Computed values

DFT (r2SCAN) predicts that vacancy-mediated nitrogen diffusion on the oxygen sublattice in rhombohedral LAO (path: the lowest for long-range travel, charge +1) (remark: rough, as the host's stress is far from linear; a rival form or path lies close; an unconfirmed saddle; it may have changed its form; not checked against measurements) has an activation energy for migration in the most favorable orientation, uniaxially stressed along [100] to +1% strain of 1.242 eV.